At the r²SCAN+rVV10 level, monoclinic K₃BiSc₂Se₆ in C2/m shows a conduction-band density-of-states effective mass of 2.3 m_0, an effective density of states at the conduction band edge at room temperature of 8.7e+19 cm⁻³, an energy offset of the second conduction band from the first of 0.03 eV, a hole effective mass of 1.2 m_0, a DOS effective mass m*_DOS (holes) of 4.6 m_0 and a valence band effective density of states Nv at room temperature of 2.5e+20 cm⁻³.
According to r²SCAN+rVV10, MnInAlSe4 in I-4 has a conduction-band density-of-states effective mass of 0.32 m_0, an effective density of states at the conduction band edge at room temperature of 4.5e+18 cm⁻³, an energy separation to the next conduction band of the same spin of 0.59 eV, a hole effective mass of 2.7 m_0, a DOS effective mass m*_DOS (holes) of 3.3 m_0 and a valence band effective density of states Nv at room temperature of 1.5e+20 cm⁻³.
At the r²SCAN+rVV10 level, monoclinic K₂LaCeS₄ in P2/m shows a conduction-band density-of-states effective mass of 2.4 m_0, an effective density of states at the conduction band edge at room temperature of 9.2e+19 cm⁻³, an energy separation to the next conduction band of the same spin of 0.01 eV, an energy of the opposite-spin conduction band minimum above the CBM of 0.09 eV, a DOS effective mass m*_DOS (holes) of 16 m_0 and a valence band effective density of states Nv at room temperature of 1.6e+21 cm⁻³.
According to r²SCAN+rVV10, Ba5PbS6 in C2/m has a conduction-band density-of-states effective mass of 1.1 m_0, an effective density of states at the conduction band edge at room temperature of 3e+19 cm⁻³, an energy offset of the second conduction band from the first of 0.52 eV, a hole effective mass of 3.1 m_0, a DOS effective mass m*_DOS (holes) of 9.0 m_0 and a valence band effective density of states Nv at room temperature of 6.7e+20 cm⁻³.